{"formula": "amorphous InGaZnO4 of low density (4.75 g/cm³)", "case": "O atom (neighbours Ga at 1.84 Å (which has 4 O), In at 2.09 Å (4 O), In at 2.14 Å (5 O); 2.75 Å from the defect) at an O vacancy (charge +2; the missing O was bonded to 2 In and 1 Ga; nearest metals In at 2.1 Å, In at 2.3 Å, Ga at 2.7 Å, Ga at 3.3 Å and Ga at 3.9 Å)", "xc": "LAK with a full core hole on r²SCAN geometries", "remark": "such values missed their lab check; a learned potential made the glass", "shift of the onset of the O K-edge absorption (relative to the same atom without the defect) [eV]": -0.47, "shift of the centroid of the O K-edge absorption (relative to the same atom without the defect) [eV]": -0.17}
{"formula": "a-InZnO (In:Zn = 1:1)", "case": "O atom (neighbours Zn at 1.85 Å (which has 3 O), Zn at 2.01 Å (4 O), Zn at 2.07 Å (4 O), In at 2.09 Å (5 O); 3.67 Å from the defect) at an O vacancy (charge +2; the missing O was bonded to 1 In and 2 Zn; nearest metals Zn at 2.0 Å, In at 2.1 Å, Zn at 2.4 Å, Zn at 3.4 Å and Zn at 3.4 Å)", "xc": "r²SCAN with a full core hole", "remark": "such values missed their lab check; a learned potential made the glass; includes a lasting rearrangement of the glass", "shift of the onset of the O K-edge absorption (relative to the same atom without the defect) [eV]": -0.31, "shift of the centroid of the O K-edge absorption (relative to the same atom without the defect) [eV]": 0.07}
{"formula": "amorphous indium gallium zinc oxide with an atomic ratio of In:Ga:Zn = 4:2:3", "case": "O atom (neighbours In at 2.08 Å (which has 5 O), Zn at 2.17 Å (4 O), In at 2.17 Å (5 O), In at 2.23 Å (6 O); 2.51 Å from the defect) at an O vacancy (charge 0; the missing O was bonded to 1 In, 1 Ga and 2 Zn; nearest metals Ga at 1.5 Å, Zn at 1.7 Å, Zn at 2.1 Å, In at 2.4 Å and Zn at 3.4 Å)", "xc": "r²SCAN with half a core hole", "remark": "such values missed their lab check; a learned potential made the glass", "shift of the onset of the O K-edge absorption (relative to the same atom without the defect) [eV]": -0.34, "shift of the centroid of the O K-edge absorption (relative to the same atom without the defect) [eV]": -0.26}
{"formula": "amorphous indium gallium zinc oxide with an atomic ratio of In:Ga:Zn = 2:1:3", "case": "O atom (of a hydroxyl; neighbours In at 2.15 Å (which has 6 O), In at 2.17 Å (5 O), In at 2.40 Å (6 O); H at 0.994 Å; 0.99 Å from the defect) at interstitial H (charge +1; as a hydroxyl; nearest metals In at 2.6 Å, Ga at 2.6 Å, In at 2.7 Å, In at 3.1 Å and In at 3.2 Å)", "xc": "r²SCAN with a full core hole", "remark": "such values missed their lab check; a learned potential made the glass; includes a lasting rearrangement of the glass", "shift of the onset of the O K-edge absorption (relative to the same atom without the defect) [eV]": 1.93, "shift of the centroid of the O K-edge absorption (relative to the same atom without the defect) [eV]": 1.17}
{"formula": "a-InZnO (In:Zn = 2:1)", "case": "O atom (neighbours In at 2.08 Å (which has 6 O), In at 2.10 Å (5 O), In at 2.14 Å (5 O); 2.88 Å from the defect) at an O vacancy (charge 0; the missing O was bonded to 3 In; nearest metals In at 1.6 Å, In at 2.0 Å, In at 2.3 Å, In at 3.6 Å and In at 3.6 Å)", "xc": "r²SCAN with half a core hole", "remark": "such values missed their lab check; a learned potential made the glass; it may ionize in a larger cell", "shift of the onset of the O K-edge absorption (relative to the same atom without the defect) [eV]": -0.26, "shift of the centroid of the O K-edge absorption (relative to the same atom without the defect) [eV]": -0.17}
{"formula": "amorphous indium gallium zinc oxide with an atomic ratio of In:Ga:Zn = 1:1:2", "case": "O atom (of a hydroxyl; neighbours Ga at 1.87 Å (which has 4 O), In at 2.16 Å (5 O); H at 1.006 Å; 1.01 Å from the defect) at interstitial H (charge +1; as a hydroxyl; nearest metals Ga at 2.5 Å, Zn at 2.6 Å, Ga at 2.7 Å, In at 2.7 Å and In at 2.8 Å)", "xc": "r²SCAN with half a core hole", "remark": "such values missed their lab check; a learned potential made the glass; includes a lasting rearrangement of the glass", "shift of the onset of the O K-edge absorption (relative to the same atom without the defect) [eV]": 1.54, "shift of the centroid of the O K-edge absorption (relative to the same atom without the defect) [eV]": 1.62}
{"formula": "a-InGaO (In:Ga = 1:5)", "case": "O atom (neighbours Ga at 1.93 Å (which has 4 O), Ga at 1.96 Å (4 O), Ga at 2.00 Å (5 O); 1.98 Å from the defect) at an O vacancy (charge +2; the missing O was bonded to 3 Ga; nearest metals Ga at 1.8 Å, Ga at 2.0 Å, Ga at 2.3 Å, Ga at 2.5 Å and Ga at 3.2 Å)", "xc": "LAK with a full core hole on r²SCAN geometries", "remark": "such values missed their lab check; a learned potential made the glass; includes a lasting rearrangement of the glass", "shift of the onset of the O K-edge absorption (relative to the same atom without the defect) [eV]": -0.24, "shift of the centroid of the O K-edge absorption (relative to the same atom without the defect) [eV]": -0.75}
{"formula": "amorphous indium gallium zinc oxide with an atomic ratio of In:Ga:Zn = 5:1:6", "case": "O atom (of a hydroxyl; neighbours In at 2.19 Å (which has 5 O), In at 2.19 Å (6 O), In at 2.25 Å (5 O); H at 0.969 Å; 0.97 Å from the defect) at interstitial H (charge +1; as a hydroxyl; nearest metals In at 2.5 Å, In at 2.6 Å, In at 2.7 Å, Ga at 2.7 Å and Zn at 3.0 Å)", "xc": "LAK with a full core hole on r²SCAN geometries", "remark": "such values missed their lab check; a learned potential made the glass", "shift of the onset of the O K-edge absorption (relative to the same atom without the defect) [eV]": 2.46, "shift of the centroid of the O K-edge absorption (relative to the same atom without the defect) [eV]": 0.91}
{"formula": "amorphous In-Ga-Zn oxide (In:Ga:Zn = 2:3:1)", "case": "O atom (neighbours Ga at 1.96 Å (which has 5 O), Zn at 2.06 Å (5 O), In at 2.11 Å (5 O), In at 2.32 Å (5 O); 2.42 Å from the defect) at an O vacancy (charge +2; the missing O was bonded to 2 In, 1 Ga and 1 Zn; nearest metals In at 2.1 Å, Ga at 2.2 Å, In at 2.3 Å, Zn at 2.6 Å and In at 3.2 Å)", "xc": "r²SCAN with a full core hole", "remark": "such values missed their lab check; a learned potential made the glass", "shift of the onset of the O K-edge absorption (relative to the same atom without the defect) [eV]": -0.09, "shift of the centroid of the O K-edge absorption (relative to the same atom without the defect) [eV]": -0.30}
{"formula": "a-GaZnO (Ga:Zn = 5:1)", "case": "O atom (of a hydroxyl; neighbours Ga at 1.87 Å (which has 5 O), Ga at 1.94 Å (5 O); H at 0.994 Å; 0.99 Å from the defect) at interstitial H (charge +1; as a hydroxyl; nearest metals Ga at 2.4 Å, Ga at 2.4 Å, Ga at 2.6 Å, Zn at 2.7 Å and Zn at 3.1 Å)", "xc": "r²SCAN with half a core hole", "remark": "such values missed their lab check; a learned potential made the glass", "shift of the onset of the O K-edge absorption (relative to the same atom without the defect) [eV]": 1.88, "shift of the centroid of the O K-edge absorption (relative to the same atom without the defect) [eV]": 2.18}
{"formula": "a-InZnO (In:Zn = 5:1)", "case": "O atom (neighbours In at 2.14 Å (which has 6 O), In at 2.21 Å (5 O), In at 2.27 Å (5 O), In at 2.36 Å (5 O); 1.92 Å from the defect) at an O vacancy (charge +2; the missing O was bonded to 2 In and 1 Zn; nearest metals In at 1.9 Å, Zn at 2.0 Å, In at 2.2 Å, In at 3.0 Å and In at 3.2 Å)", "xc": "LAK with a full core hole on r²SCAN geometries", "remark": "such values missed their lab check; a learned potential made the glass; the structure isn't a minimum in HSE06", "shift of the onset of the O K-edge absorption (relative to the same atom without the defect) [eV]": 0.13, "shift of the centroid of the O K-edge absorption (relative to the same atom without the defect) [eV]": -0.59}
{"formula": "amorphous In-Ga oxide (In:Ga = 1:1)", "case": "O atom (neighbours Ga at 1.88 Å (which has 4 O), Ga at 1.98 Å (5 O), In at 2.20 Å (5 O), In at 2.61 Å (5 O); 2.25 Å from the defect) at an O vacancy (charge 0; the missing O was bonded to 3 In and 1 Ga; nearest metals In at 1.7 Å, In at 2.0 Å, In at 2.4 Å, Ga at 2.4 Å and Ga at 3.4 Å)", "xc": "r²SCAN with a full core hole", "remark": "such values missed their lab check; a learned potential made the glass", "shift of the onset of the O K-edge absorption (relative to the same atom without the defect) [eV]": -0.42, "shift of the centroid of the O K-edge absorption (relative to the same atom without the defect) [eV]": -0.57}
{"formula": "a-InGaO (In:Ga = 1:2)", "case": "O atom (neighbours Ga at 1.84 Å (which has 4 O), In at 2.03 Å (4 O), In at 2.23 Å (4 O); 3.54 Å from the defect) at an O vacancy (charge 0; the missing O was bonded to 1 In and 2 Ga; nearest metals In at 1.6 Å, Ga at 1.7 Å, Ga at 2.4 Å, Ga at 3.2 Å and Ga at 3.7 Å)", "xc": "LAK with a full core hole on r²SCAN geometries", "remark": "such values missed their lab check; a learned potential made the glass", "shift of the onset of the O K-edge absorption (relative to the same atom without the defect) [eV]": -0.80, "shift of the centroid of the O K-edge absorption (relative to the same atom without the defect) [eV]": -0.03}
{"formula": "a-InZnO (In:Zn = 1:3)", "case": "O atom (of a hydroxyl; neighbours Zn at 2.06 Å (which has 4 O), Zn at 2.07 Å (4 O), In at 2.18 Å (6 O); H at 0.979 Å; 0.98 Å from the defect) at interstitial H (charge +1; as a hydroxyl; nearest metals Zn at 2.3 Å, Zn at 2.5 Å, Zn at 2.5 Å, Zn at 2.5 Å and In at 2.6 Å)", "xc": "LAK with a full core hole on r²SCAN geometries", "remark": "such values missed their lab check; a learned potential made the glass", "shift of the onset of the O K-edge absorption (relative to the same atom without the defect) [eV]": 2.34, "shift of the centroid of the O K-edge absorption (relative to the same atom without the defect) [eV]": 0.80}
{"formula": "amorphous In-Ga-Zn oxide (In:Ga:Zn = 3:2:1)", "case": "O atom (neighbours Ga at 1.83 Å (which has 4 O), Zn at 1.94 Å (4 O), In at 2.35 Å (6 O), In at 2.50 Å (6 O); 2.53 Å from the defect) at an O vacancy (charge +2; the missing O was bonded to 2 In and 1 Ga; nearest metals Ga at 2.3 Å, In at 2.5 Å, In at 2.6 Å, Zn at 2.9 Å and In at 3.1 Å)", "xc": "r²SCAN with a full core hole", "remark": "such values missed their lab check; a learned potential made the glass", "shift of the onset of the O K-edge absorption (relative to the same atom without the defect) [eV]": -0.05, "shift of the centroid of the O K-edge absorption (relative to the same atom without the defect) [eV]": -0.15}
{"formula": "amorphous indium gallium zinc oxide with an atomic ratio of In:Ga:Zn = 1:3:6", "case": "O atom (of a hydroxyl; neighbours Zn at 1.96 Å (which has 4 O), Zn at 2.00 Å (4 O), Zn at 2.21 Å (4 O); H at 0.979 Å; 0.98 Å from the defect) at interstitial H (charge +1; as a hydroxyl; nearest metals Zn at 2.4 Å, Zn at 2.4 Å, Zn at 2.6 Å, Ga at 2.8 Å and Zn at 2.8 Å)", "xc": "r²SCAN with half a core hole", "remark": "such values missed their lab check; a learned potential made the glass; includes a lasting rearrangement of the glass", "shift of the onset of the O K-edge absorption (relative to the same atom without the defect) [eV]": 2.52, "shift of the centroid of the O K-edge absorption (relative to the same atom without the defect) [eV]": 1.14}